{"formula": "Na3Li2SbO5", "sg": "Cm", "xc": "DFT (PBEsol)", "me* [mₑ]": 0.40}
{"formula": "CsHg2TlSe4", "sg": "I222", "xc": "r2SCAN meta-GGA", "me* [mₑ]": 0.35}